Computed values

## cubic TiRu in Pm$\bar{3}$m, No. 221, vacancy-mediated migration of Hf, starting from Hf_Ru + V_Ru, lowest-energy pair with Hf moved to the Ti site
RPBE on r2SCAN geometries results
remark: not checked against measurements; a structure wasn't relaxed in its final electronic state; an upper bound; activation energies built on it missed their lab check
migration barrier (in all three dimensions): 4.22 eV
top of the highest hop in which the guest moves (above the lowest guest-vacancy pair): 1.64 eV

## diffusion of the pair of substitutional S and a vacancy on Al sites along the Σ3 (112)[1-10] symmetric tilt grain boundary in L12 Al3Sc
RPBE results
remark: not checked against measurements
migration barrier (along [1-10]): 1.33 eV
migration barrier (along [11-1]): 1.62 eV
migration barrier in the easiest direction minus the bulk's: 0.10 eV
migration barrier in the easiest direction minus the bulk's, plus the segregation energy: -1.39 eV

## RuSi in Pm-3m, Pt migration by the vacancy mechanism, on Ru's site, paired with a vacancy of Ru
DFT-r2SCAN results
remark: not checked against measurements; an upper bound; activation energies built on it missed their lab check
migration barrier (in all three dimensions): 4.08 eV
top of the highest hop in which the guest moves (above the lowest guest-vacancy pair): 2.90 eV

## hexagonal TaN in P$\bar{6}$2m, No. 189, In diffusing interstitially
optB86b-vdW on r2SCAN geometries results
remark: not checked against measurements
migration barrier (along [001]): 2.68 eV
migration barrier (in all three dimensions): 3.18 eV

## diffusion of the pair of substitutional Mg and a vacancy on Si sites in bulk C54 TiSi2
DFT-PBEsol results
remark: not checked against measurements
migration barrier: 1.14 eV

## orthorhombic Ni$_2$Si in Pnma, No. 62, vacancy-mediated migration of Re, Ni-substitutional, in a pair with V_Ni, axes chosen so that c > a > b
DFT-r2SCAN results
remark: not checked against measurements; activation energies built on it missed their lab check
migration barrier (along [010]): 1.81 eV
upper bound on the migration barrier (within the (100) plane): 2.62 eV
upper bound on the migration barrier (in all three dimensions): 2.85 eV
top of the highest hop in which the guest moves (above the lowest guest-vacancy pair): 1.81 eV

## hexagonal Ti in P6$_3$/mmc, No. 194, Rh diffusing interstitially
PBEsol on r2SCAN geometries results
remark: not checked against measurements; activation energies built on it missed their lab check
migration barrier (in all three dimensions): 0.33 eV

## wurtzite BeO in P63mc, B migration by the interstitial mechanism, path: the lowest for long-range travel, charge +3
DFT-PBEsol results
remark: depends on the cell's size; not checked against measurements
migration barrier: 1.88 eV
migration volume (positive if pressure raises the barrier): 7.2 Å³
slope of the migration barrier with tensile biaxial strain in the (001) plane: -156 meV/%
slope of the migration barrier with tensile strain under uniaxial stress along [100] (minimum over orientations): -95 meV/%
slope of the migration barrier with tensile strain under uniaxial stress along [100] (maximum over orientations): -34 meV/%

## hexagonal HfB$_2$ in P6/mmm, No. 191, vacancy-mediated migration of vanadium, on the Hf sublattice, in a pair with one Hf vacancy
DFT-r2SCAN results
remark: not checked against measurements; activation energies built on it missed their lab check
migration barrier (within the (001) plane): 5.99 eV
upper bound on the migration barrier (in all three dimensions): 8.95 eV
top of the highest hop in which the guest moves (above the lowest guest-vacancy pair): 5.08 eV

## tetragonal Nb$_4$N$_3$ in I4/mmm, No. 139, vanadium diffusing interstitially
RPBE on r2SCAN geometries results
remark: not checked against measurements
migration barrier (in all three dimensions): 2.46 eV
solution energy at the highest saddle (against bulk V): 7.45 eV

## tetragonal IrO$_2$ in P4$_2$/mnm, No. 136, vacancy-mediated migration of K, on the Ir sublattice, in a pair with one Ir vacancy
RPBE on r2SCAN geometries results
remark: not checked against measurements; a structure wasn't relaxed in its final electronic state; an upper bound; activation energies built on it missed their lab check
migration barrier (in all three dimensions): 4.07 eV
top of the highest hop in which the guest moves (above the lowest guest-vacancy pair): 1.75 eV

## Si surface vacancy on C40 NbSi$_2$(10$\bar{1}$1) (Si-terminated), as-cleaved surface cell kept, top atoms shifted to the lowest minimum found
DFT-r2SCAN results
remark: this method missed its lab check on pure metals' adatoms; its lowest form is 2 × Si vacancy plus Si adatom; a lower path may exist; this form of the face wouldn't be stable in equilibrium
migration barrier (along [010]): 1.17 eV
activation energy of diffusion, formation plus migration (along [010], stoichiometric crystal at 300 °C): 1.36 eV
migration barrier counted from the lowest metastable state on its path (along [010]): 0.98 eV
saddle-point energy relative to the unreconstructed defect (along [010]): 1.00 eV
migration barrier (across [010]): 1.29 eV
activation energy of diffusion, formation plus migration (across [010], stoichiometric crystal at 300 °C): 1.48 eV

## tetragonal MoSi$_2$ in I4/mmm, No. 139, Re diffusing interstitially
RPBE on r2SCAN geometries results
remark: not checked against measurements
migration barrier (within the (001) plane): 1.28 eV
migration barrier (in all three dimensions): 2.02 eV
energy of the true interstitial above the lowest form, where it takes a host atom's site: 0.08 eV
migration barrier as a true interstitial, never resting on a host atom's site: 1.19 eV

## ScAl in Pm-3m, Si migration by the vacancy mechanism, starting from Si on Sc's site and a vacancy of Sc, whose lowest pair has Si moved to Al's site
optB86b-vdW on r2SCAN geometries results
remark: not checked against measurements; the whole cell distorts, so it may depend on the cell's size; activation energies built on it missed their lab check
migration barrier (in all three dimensions): 1.27 eV
top of the highest hop in which the guest moves (above the lowest guest-vacancy pair): 1.42 eV

## diffusion of the interstitial F along the (112)[1-10] symmetric tilt grain boundary in θ-CuAl2
DFT-PBEsol results
remark: not checked against measurements
migration barrier (along [1-10]): 1.39 eV
migration barrier (along [11-1]): 1.38 eV
migration barrier in the easiest direction minus the bulk's: 1.14 eV
migration barrier in the easiest direction minus the bulk's, plus the segregation energy: 0.88 eV

## hexagonal AlTi$_2$C in P6$_3$/mmc, No. 194, vacancy-mediated migration of Li, on the Al sublattice, in a pair with one Al vacancy
DFT-r2SCAN results
remark: not checked against measurements; a structure wasn't relaxed in its final electronic state; activation energies built on it missed their lab check
migration barrier (within the (001) plane): 0.79 eV
top of the highest hop in which the guest moves (above the lowest guest-vacancy pair): 0.48 eV

## cubic HfC in Fm$\bar{3}$m, No. 225, vacancy-mediated migration of Sb, on the Hf sublattice, in a pair with one Hf vacancy
DFT-r2SCAN results
remark: not checked against measurements; a lower path may be missing; activation energies built on it missed their lab check
migration barrier (in all three dimensions): 5.33 eV
top of the highest hop in which the guest moves (above the lowest guest-vacancy pair): 2.75 eV

## cubic ZrC in Fm$\bar{3}$m, No. 225, Pt diffusing interstitially
DFT-r2SCAN results
remark: not checked against measurements
migration barrier (in all three dimensions): 2.48 eV
solution energy at the highest saddle (against bulk Pt): 8.30 eV
energy of the true interstitial above the lowest form, where it takes a host atom's site: 2.12 eV
migration barrier as a true interstitial, never resting on a host atom's site: 0.37 eV

## cubic AlNi in Pm$\bar{3}$m, No. 221, vacancy-mediated migration of Sc, on the Al sublattice, in a pair with one Al vacancy
DFT-r2SCAN results
remark: not checked against measurements; an upper bound; activation energies built on it missed their lab check
migration barrier (in all three dimensions): 2.24 eV
top of the highest hop in which the guest moves (above the lowest guest-vacancy pair): 1.24 eV

## orthorhombic Mo$_2$C in Pbcn, No. 60, vacancy-mediated migration of vanadium, Mo-site substitution plus Mo vacancy, a < c < b cell convention
optB86b-vdW on r2SCAN geometries results
remark: not checked against measurements; a structure wasn't relaxed in its final electronic state; activation energies built on it missed their lab check
migration barrier (along [001]): 2.51 eV
upper bound on the migration barrier (within the (010) plane): 2.56 eV
upper bound on the migration barrier (in all three dimensions): 2.62 eV
top of the highest hop in which the guest moves (above the lowest guest-vacancy pair): 2.33 eV

## Ag in Fm-3m, Hf migration by the vacancy mechanism, on Ag's site, paired with a vacancy of Ag
DFT-r2SCAN results
remark: not checked against measurements
migration barrier (in all three dimensions): 0.94 eV
top of the highest hop in which the guest moves (above the lowest guest-vacancy pair): 0.94 eV
solute-vacancy binding energy (positive if they attract): 0.03 eV

## tetragonal WSi$_2$ in I4/mmm, No. 139, Sn diffusing interstitially
DFT-r2SCAN results
remark: not checked against measurements
migration barrier (within the (001) plane): 2.86 eV
upper bound on the migration barrier (in all three dimensions): 4.14 eV

## cubic AlIr in Pm$\bar{3}$m, No. 221, vacancy-mediated migration of Sb, on the Al sublattice, in a pair with one Al vacancy
optB86b-vdW on r2SCAN geometries results
remark: not checked against measurements; an upper bound; activation energies built on it missed their lab check
migration barrier (in all three dimensions): 1.91 eV
top of the highest hop in which the guest moves (above the lowest guest-vacancy pair): 1.58 eV

## cubic Mo$_3$Si in Pm$\bar{3}$n, No. 223, vacancy-mediated migration of Re, on the Mo sublattice, in a pair with one Mo vacancy
PBEsol on r2SCAN geometries results
remark: not checked against measurements; activation energies built on it missed their lab check
migration barrier (in all three dimensions): 3.06 eV
top of the highest hop in which the guest moves (above the lowest guest-vacancy pair): 3.06 eV